Formula  Space group  System  Theory  Remark  Result
TiMo3Ge8  Pm  -  BEEF-vdW  -  calculated band gap 0.00 eV
Ta2NbVW2Mo2  Cmcm  -  PET-MAD-S 1.6 (machine-learned potential)  -  volume 16.3 Å³/atom
(11-20)-oriented InGa2B2Sb5 surface  R3m  t_film = 8.2 Å  DFT (PBEsol)  -  ionization energy 4.57 eV
HgCd4STe4  I-4  -  Stillinger-Weber (force field)  -  volume 31.9 Å³/atom
Ag2AlTe3  Cc  substitutional Cl on the Te site (site 3 of 3), substituted fraction x = 1/18  r2SCAN meta-GGA  -  lattice constant a 7.729 Å; lattice constant b 13.49 Å; lattice constant c 7.541 Å; mean distance from the doped site to its 4 nearest neighbours 2.960 Å; change in volume per atom 0.370 %
(100)-oriented Ga5As2Sb3 surface  I-4m2  t_film = 6.3 Å  HSE06 hybrid DFT  -  ionization energy 4.95 eV
Mg4ZrNb3N8  R-3m  neutral missing N atom (next to 3 Mg, 2 Nb and 1 Zr), 32-atom simulation cell, with respect to the elemental phases  r2SCAN meta-GGA  -  formation energy 3.40 eV
A15 V3Ge  Pm-3n  substitutional Cr on the Ge site, substituted fraction x = 1/8  PET-OMat-S (machine-learned potential)  -  substitution energy 0.98 eV
K2B2S7  P-1  neutral missing K atom, 44-site supercell  r2SCAN meta-GGA  -  net spin moment of the cell 0.972 μB; largest spin moment on one atom 0.056 μB
CuPtF6  P-1  substitutional Cr on the Cu site (site 1 of 2), substituted fraction x = 1/6  r2SCAN meta-GGA  -  net spin moment of the cell 7 μB
Ba3Ga4Si2  C2/m  neutral interstitial Si, 27-atom simulation cell, with respect to the elemental phases  SevenNet-0 (machine-learned potential)  -  formation energy 0.68 eV
Cs3KS2  P-4m2  -  DFT (PBEsol)  -  calculated widest gap near the Fermi level 1.911 eV; calculated gap between filled and empty levels 1.911 eV
TaW2S3Se3  Cm  2D slab, 1 monolayer  rVV10  -  formation energy -0.66 eV/atom
(110)-oriented Heusler TbPd2Sn surface  -  t_film = 9.5 Å  HSE06 hybrid DFT  -  calculated band gap 0.00 eV
Zr6NiSi5  Amm2  pair in the middle configuration  DFT (PBEsol)  -  density of states within about 0.4 eV of the Fermi level 0.575 states/eV per atom
(11-20)-oriented Ni3Au2CuSn6 surface  P-31m  t_film = 7.0 Å  HSE06 hybrid DFT  doubtful: it includes the strain energy of another functional's geometry  surface energy 0.98 J/m2
(001)-oriented W2Mo surface  I4/mmm  t_film = 9.4 Å  DFT (PBEsol)  -  density of states within about 0.2 eV of the Fermi level 1.049 states/eV per atom
(100)-oriented KAg2VO4 surface  I-42m  t_film = 5.8 Å  DFT (PBEsol)  -  ionization energy 5.20 eV
IrNiSi  P4/nmm  -  HSE06 hybrid DFT  doubtful: it includes the strain energy of another functional's geometry  formation energy -0.56 eV/atom
CuAu-type NiPt  -  substitutional vanadium on the Pt site, substituted fraction x = 1/16  DFT (PBEsol)  -  density of states within about 0.4 eV of the Fermi level 1.505 states/eV per atom; spin polarisation near the Fermi level -22.11 %; net spin moment of the cell 9.77 μB; largest spin moment on one atom 0.494 μB
WAg  Cmme  (100) surface, 6.3 Å film  r2SCAN+SOC  -  density of states within about 0.2 eV of the Fermi level 0.550 states/eV per atom
tausonite (strontium titanate)  -  substitutional Pd on the Ti site, substituted fraction x = 1/8  HSE06 hybrid DFT  doubtful: it includes the strain energy of another functional's geometry  substitution energy 9.33 eV
(100)-oriented Ta2NbAl2 surface  P4/mbm  t_film = 13.9 Å  HSE06 hybrid DFT  doubtful: it includes the strain energy of another functional's geometry  surface energy 2.88 J/m2
pentatitanium trisilicide  P63/mcm  -  DFT (PBEsol)  -  density of states within about 0.4 eV of the Fermi level 0.700 states/eV per atom
TeAs2  P-3m1  -  r2SCAN+D3(BJ)  -  lattice constant a 3.937 Å; lattice constant c 16.18 Å
CoCuCrS4  P222  -  LDA+SOC  -  density of states within about 0.4 eV of the Fermi level 0.614 states/eV per atom; largest spin moment on one atom 1.278 μB; largest orbital moment on one atom, in size 0.084 μB
Nb4Co3  P6/mmm  -  r2SCAN+rVV10  -  volume 14.3 Å³/atom
Ba2SrGe6  Immm  -  DFT (PBEsol)  -  lowest optical phonon at the zone centre (negative if imaginary) 40.29 cm⁻¹
Sn2TeS6  P-31m  sheet, 2 layers  HSE06+D3  -  ionization energy 6.41 eV
AuAg8In3  P3m1  -  DFT-LDA  doubtful  density of states within about 0.4 eV of the Fermi level 0.257 states/eV per atom
Sr2MgS2I2  I4/mmm  -  DFT (PBEsol)  -  mean electronic relative permittivity 4.911; long-wavelength refractive index (mean over directions) 2.216; birefringence (extraordinary less ordinary index) 0.027
Cs2AgF4  I4/mmm  -  optPBE-vdW  doubtful: it includes the strain energy of another functional's geometry  formation energy -2.28 eV/atom